Computed values

Bi3SeS3 (P2_1/m), neutral Bi vacancy defect, under bismuth-rich conditions by r2SCAN+rVV10 → defect formation enthalpy ΔH_f -0.74 eV